{"formula": "HfTe2", "sg": "Pa-3", "xc": "LDA", "energy difference ΔE with respect to the octahedral 1T phase [meV per atom]": 297.3}
{"formula": "hafnium(IV) selenide", "sg": "No. 205", "xc": "LDA", "remark": "doubtful: it includes the strain energy of another functional's geometry", "energy difference ΔE with respect to the octahedral 1T phase [meV per atom]": 294.4}
{"formula": "zirconium(IV) telluride", "sg": "No. 205", "xc": "LDA", "remark": "doubtful: it includes the strain energy of another functional's geometry", "energy difference ΔE with respect to the octahedral 1T phase [meV per atom]": 312.4}
{"formula": "NbTe2", "sg": "Pa-3", "xc": "r2SCAN", "remark": "doubtful: it includes the strain energy of another functional's geometry", "energy difference ΔE with respect to the octahedral 1T phase [meV per atom]": 343.5}
{"formula": "vanadium(IV) selenide", "sg": "No. 205", "xc": "SevenNet-l3i5 (machine-learned potential)", "remark": "doubtful: it includes the strain energy of another functional's geometry", "energy difference ΔE with respect to the octahedral 1T phase [meV per atom]": 175.8}
{"formula": "chromium diselenide", "sg": "No. 227", "xc": "LDA (VWN)", "remark": "doubtful: it includes the strain energy of another functional's geometry", "energy difference ΔE with respect to the octahedral 1T phase [meV per atom]": 35.40}
{"formula": "chromium disulfide", "sg": "No. 227", "case": "initial space group R-3m", "xc": "PBEsol", "remark": "doubtful: it includes the strain energy of another functional's geometry", "energy difference ΔE with respect to the octahedral 1T phase [meV per atom]": 28.35}